According to the study of adsorption in the RPA (on RPBE's orbitals and structures), the (0 0 1) surface plane of monoclinic Ni2PtSi6 [C2/c, monoclinic] (sites: 2) has a RPA energy of atop CO relative to its most stable non-atop site of -0.10 eV.

According to DD-r2SCANH with spin-orbit coupling, monoclinic Cu2HfI6 [Pc, monoclinic] has a theoretical band gap Eg of 2.8 eV.

At the r2SCAN+rVV10 level, orthorhombic LiP3 [Pmn2_1, orthorhombic] shows a theoretical band gap Eg of 1.3 eV.

According to r2SCAN, orthorhombic MgSO4 [Cmcm, orthorhombic] has a net magnetization of 0.0 Bohr magnetons per atom.